DFT results

AgCdZn₄NiFe (space group Pmmm), 1 + 1 superlattice by PBEsol+SOC (remark: doubtful) → magnetic moment 0.30 μB/atom
ZrHfO₄ (space group Pm), 1 + 1 superlattice by hybrid DFT (HSE06) → theoretical band gap 5.28 eV
CaSrO₂ (space group R3̄m), 1 + 1 superlattice by hybrid DFT (HSE06) → volume 15.5 Å³/atom
ZnRhIrTa (space group I4̄m2) by DFT (r2SCAN) → volume 14.7 Å³/atom
SrNa₂SeS (space group P3m1), 3 + 3 superlattice by DFT (PBEsol) → hole mass (harmonic mean over directions) 0.746 m_e
CdCo₂Nd (space group Pmma) by GAM (remark: doubtful) → density of states within about 0.4 eV of the Fermi level 2.718 states/eV per atom
Ta4VW (space group Pmmm), 2 + 2 superlattice by MS-B86bl → density of states within about 0.4 eV of the Fermi level 1.223 states/eV per atom
AlCu₂Nb (space group P4/mmm) by MACE-MPA-0 (machine-learned potential) → formation energy -0.13 eV/atom
FeNb₂ (space group I4/mcm) by DFT (PBEsol) → formation energy -0.10 eV/atom
B1 ZrC by DFT (PBEsol) → bulk modulus 237 GPa [experiment: bulk modulus 220 GPa (single crystal, 298 K)]
Sb3TeS (space group P2/m), 1 + 1 superlattice by DFT (PBEsol) → volume 27.8 Å³/atom
Mo2RhCu5 (space group Amm2) by DFT (LDA) (remark: doubtful: it includes the strain energy of another functional's geometry) → formation energy 0.25 eV/atom